| Compound | System | Method | WBI(Sn–O_carboxyl) | min. Sn–O(aqua) Wiberg bond order (WBO) | Largest Wiberg index between tin and any aqua ligand |
|---|---|---|---|---|---|
| [Sn(C3H3O4)(H2O)3]+ in water | distorted seesaw, singlet, ligand bound by 1 carboxyl O, protonated at carboxyl O; ligand, in any protonation state: malonate | ωB97M-V/SMD//B3LYP-D4 with no outer waters | 0.39 | 0.21 | 0.38 |